DFT results

Formula	Space group	Case	Method	Frequency of the lowest Γ-point optical mode (negative values denote imaginary frequencies) [cm⁻¹]
Sr2B2O5	Immm	-	MACE-MPA-0 (machine-learned potential)	-103.1
C4H5N3O2	P1	at 6 GPa	r2SCAN+D3(BJ)	124.7
LiSr2AuO4 (lithium strontium gold oxide)	P4/mmm, no. 123	-	vdW-DF2	92.53
Pb2ZnTcO6 (lead zinc technetium oxide)	I4/m, no. 87	-	MACE-MPA-0 (machine-learned potential)	-81.40